Computed values

Formula & Theory & Remark & Nearest-neighbour Ti–S distance in charge state 0 [Å] & net Bader charge of Ti in the 0 charge state [e] & Total spin magnetisation (q = -1) [Bohr magnetons] & Nearest-neighbour Ti–S distance in charge state -1 [Å] & net Bader charge of Ti in the -1 charge state [e] & Total spin magnetisation (q = -2) [Bohr magnetons] \\
\hline
substitutional Ti at the Mo site in a freestanding 2H-MoS2 monolayer under a tensile biaxial strain of 4% & hybrid DFT (HSE06) & such sites, shapes and spins missed their lab check & 2.45 & 1.76 & 1 & 2.45 & 1.75 & 0.0 \\